At the r2SCAN+rVV10 level, RbCuMnTe2 in I-4m2 shows an isochoric specific heat at 298 K of 0.265 J/(g K). According to r2SCAN+rVV10, Mg₄SSe₂Te in P-4m2 has an isochoric specific heat at 298 K of 0.439 J/(g K).